Calculated properties

* O jump via Si(IV)–O–Si(IV) in a-SiO$_2$ model C (across no. 13, θ(Si–O–Si) = 127°): HSE06 hybrid DFT E$_{mig}$ 1.03 eV